Simulation summary

Calculations on CsSmS₂ in R3̄m, no. 166 with HSE06 yield an electronic permittivity of 4.51, a refractive index of 2.12, a birefringence of 0.137, a reflectance below the gap of 0.129 and an electronic polarisability of 15.4 Å³ per formula unit. Calculations on BiAlTeO6 in P-31c with HSE06 yield an electronic permittivity of 4.24, a refractive index of 2.06, a birefringence of 0.027, a reflectance below the gap of 0.120 and an electronic polarisability of 13.9 Å³ per formula unit. With r²SCAN, we obtain for Ba₂SrSc₂O₆ in I4/mmm, no. 139 an electronic permittivity of 3.95, an ionic permittivity of 14.0, a refractive index of 1.99, a birefringence of 0.018, a reflectance below the gap of 0.109 and an electronic polarisability of 20.8 Å³ per formula unit. Calculations on Ce2O2Te in I4/mmm with r²SCAN+U and HSE06 yield an electronic permittivity of 6.28, an ionic permittivity of 24.3, a refractive index of 2.51, a birefringence of 0.233, a reflectance below the gap of 0.185 and an electronic polarisability of 16.6 Å³ per formula unit.